Calculated properties

Within DFT (r2SCAN), calcium sulfate (CaSO4) in I-42m is found to have a mean surface energy of the equilibrium shape of 0.38 J/m², a share of the equilibrium shape on its main form of face of 73 %, a flatness of the equilibrium shape of 1, an elongation of the equilibrium shape of 1.32, a sphericity of the equilibrium shape of 0.80 and a formation energy of a 5 nm particle of -2.327 eV per atom.
Within DFT (r2SCAN), MgLaSi in I4/mmm is found to have a mean surface energy of the equilibrium shape of 0.81 J/m², a share of the equilibrium shape on its main form of face of 37 %, a flatness of the equilibrium shape of 1.52, an elongation of the equilibrium shape of 1 and a formation energy of a 5 nm particle of -0.403 eV per atom.
Within DFT (r2SCAN), sodium lanthanum titanate (NaLaTi2O6) in Cmcm is found to have a mean surface energy of the equilibrium shape of 0.72 J/m², a share of the equilibrium shape on its main form of face of 46 %, a flatness of the equilibrium shape of 1.92, an elongation of the equilibrium shape of 1.13 and a formation energy of a 5 nm particle of -3.201 eV per atom.
Chevrel-phase Mo6YSe8 was studied in DFT (r2SCAN), where its mean surface energy of the equilibrium shape equals 0.42 J/m², its share of the equilibrium shape on its main form of face equals 71 %, its flatness of the equilibrium shape equals 1, its elongation of the equilibrium shape equals 1.2, its sphericity of the equilibrium shape equals 0.87 and its formation energy of a 5 nm particle equals -0.765 eV per atom.